platinum(IV) selenide, In_Pt center in a sheet, 14.3% In
functional: GGA-PBEsol
work function: 5.73 eV

BN (P-6m2), sheet, 2 layers
functional: LDA
remark: doubtful
CBM depth below vacuum: 1.82 eV
expt.: BN (cubic, F-43m): electron affinity = -0.3 eV